Si(100)(2×1) saturated with one OH/H pair per dimer (all OH on one side of the row), reaction Si-H* + Ru(tmm)(CO)3 → Si-Ru(CO)3(tmm·H)* (Ru(tmm)(CO)3 = tricarbonyl(trimethylenemethane)ruthenium) at a full inhibitor layer of (dimethylamino)trimethylsilane (bound by SiMe3(NMe2) + H* → SiC3H9* + C2H7N; 3.4 per nm²), less one molecule per cell,, 1.18 nm² cell by rev-vdW-DF2//r2SCAN+rVV10 (remark: not checked against measurements) => reaction energy (from the separated reactants to the adsorbed products) 1.03 eV
wz-CoO(0001) with 5.7 bridging OH nm⁻², as a model of the native oxide on cobalt, reaction O-H* + Mo(C6H6)2 → O-Mo(C6H6)(C6H6·H)*, 1.40 nm² cell by HSE06-D3(BJ)//r2SCAN+rVV10 (remark: not checked against measurements; a structure isn't fully relaxed) => reaction energy (from the separated reactants to the adsorbed products, with the surface annealed) 0.10 eV
dimerized (100) face of Si0.5Ge0.5 (2×1 reconstruction, every dimer atom singly Cl-terminated), reaction Cl* + PH2(tBu) → PH(tBu)* + HCl (PH2(tBu) = (tert-butyl)phosphine), 1.22 nm² cell by ωB97M-V//r2SCAN+rVV10 (remark: not checked against measurements; one random arrangement of the alloy; the gaseous product is hardly bound there) => reaction energy (from the separated reactants to the adsorbed products) 0.27 eV
clean Cu(111) surface, reaction C3H4F3S* → C3H4F3* + S* at a full inhibitor layer of CF3C2H4SH (bound by CF3C2H4SH → C3H4SF3* + ½ H2; 6.1 per nm²), 1.48 nm² cell by RPBE//r2SCAN+rVV10 (remark: r2SCAN+rVV10 missed its lab check on layers' densities and losses; the products may lie far above their lowest places) => reaction energy (to the adsorbed products) 1.43 eV